DFT results

Calculations on NH4⁺-assisted cleavage by F⁻ of the Si–O bond in a Si(OH)F2-OSi(OH)3 cluster representing SiO2 in water (microsolvated by 3 additional H2O, c(preassociated etchant) = 1 mol/L, associative path) with r2SCAN-D4/SMD//B3LYP-D4 (remark: this method missed its lab check) yield an effective activation Gibbs energy at 25 °C (maximum rise above the lowest preceding minimum, reactants included) of 53.9 kJ mol⁻¹ and a log10 of the Eyring rate constant per bond (s⁻¹) at 25 °C and 1 M preassociated etchant of 3.4. With HSE06-D3(BJ) on r2SCAN+rVV10 geometries, we obtain for a bilayer of MoSiGeN4 (N-Si-N-Mo-N-Ge-N from the bottom) in AbBcBbA BaAcAaB stacking (site order: bottom to top, uppercase = anion) (remark: not checked against measurements) a potential step (top vacuum minus bottom vacuum) of -1134.4 mV. Calculations on the model's 6 O atoms bonded to four Al in the amorphous Al2O3 in a stack of amorphous Al2O3 capped with amorphous HfO2 with PBEsol on HSE06 geometries (remark: atoms' shifts narrowly missed their lab check; one small model of the interface) yield a mean initial-state O 1s core-level shift (CLS), referenced to the average BE inside the a-Al2O3 of 0.38 eV, a minimum O 1s binding energy shift without final-state screening, measured from the average line inside the amorphous Al2O3 of 0.00 eV and a maximum initial-state O 1s core-level shift relative to the mean line inside the amorphous Al2O3 of 0.78 eV. Calculations on Sc on Al's site next to Zr on Al's site in wurtzite AlN in P63mc (charge 0, spin 1/2, about C1 symmetry) with DD-PBE0 on HSE06 geometries yield a total spin population on the Al atoms of 0.14 electrons, a total spin population on the N atoms of 0.24 electrons, a total spin population on the Sc atoms of 0.29 electrons and a total spin population on the Zr atoms of 0.32 electrons. Calculations on ferroelectric orthorhombic (Pca2_1) Hf0.5Zr0.5O2 with 1.56% uncompensated oxygen vacancies (per O site) (+2% biaxial strain relative to the polar phase's (111) plane, lowest-energy orientation for this phase, one Hf16Zr16O63 SQS cell) with r2SCAN+rVV10 yield a V per cation of 34.23 Å^3 and a σin-plane, mean (+ tensile, − compressive) of 6.9 GPa. Calculations on a Ga atom (bonded to 4 O; to 5 O without the defect; 2.42 Å from the defect) at an O vacancy (charge +2; the missing O was bonded to 3 Ga and 1 Zn; nearest metals Zn at 2.3 Å, Ga at 2.4 Å, Ga at 2.5 Å, Ga at 2.6 Å and Ga at 3.2 Å) in amorphous Ga-Zn oxide (Ga:Zn = 5:1) with r²SCAN (remark: not checked against measurements; a learned potential made the glass; includes a lasting rearrangement of the glass; without the cell's charged background, about 0.2 eV higher per unit of positive charge; with the core hole its sign may differ) yield an initial-state chemical shift of the Ga 1s binding energy from its mean in the defect-free film of 0.74 eV and a Ga 1s binding energy shift without final-state effects, relative to the same atom in the absence of the defect of 0.22 eV. With HSE06 (partly with r2SCAN force constants) + T-matrix and Boltzmann transport, we obtain for the point defect Nb(Ga) in beta-Ga2O3 (octahedral Ga site, charge state +1, 1 unpaired electron, no free-carrier scattering, direction-averaged) (remark: the same calculation in r2SCAN missed its lab check on dopants that give free carriers; the defect's scattering is probably a little low; leaves out scattering by the defect's spin or reorientation) a lattice thermal conductivity (LTC) with 1 × 10^17 defects/cm^3 at T = 300 K of 16.2 W/m-K, a κph (T = 300 K, n_def = 1 × 10¹⁸ cm⁻³) of 16.2 W/m-K, a kL (300 K, defect conc. 1e19 cm⁻³) of 16.1 W/m-K, a κL at 300 K with 1 × 10²⁰ defects/cm³ of 15.1 W/m-K and a lattice thermal conductivity (LTC) with 1 × 10^21 defects/cm^3 at T = 300 K of 10.9 W/m-K. With ωB97X-D3(BJ), we obtain for gaseous Te(tBu)Cl⁻ (doublet, anion of: (tert-butyl)chlorotellurium) an E_ZPE of 3.329 eV.